With DFT-HSE06, we obtain for the complex formed by Be incorporated on the Al sublattice and the N vacancy in 2H-AlN (lowest-energy configuration for each charge state) (remark: not checked against measurements) a formation energy change ΔE_form at the VBM for defect charge +2 and a -1.5% hydrostatic change in cell volume of 60 meV, a formation energy change ΔE_form at the VBM for defect charge +2 and a +1.5% hydrostatic change in cell volume of -67 meV, a change in defect formation energy at -2% biaxial strain in the (001) plane for charge state +2, with the Fermi level at the VBM of -154 meV, a change in defect formation energy at +2% biaxial strain in the (001) plane for charge state +2, with the Fermi level at the VBM of 71 meV, a strain-induced shift in formation energy for the lowest-energy defect orientation, uniaxial stress along [100], -1% strain, q = +2, E_F = E_VBM of -57 meV and a strain-induced shift in formation energy for the lowest-energy defect orientation, uniaxial stress along [100], +1% strain, q = +2, E_F = E_VBM of 8 meV.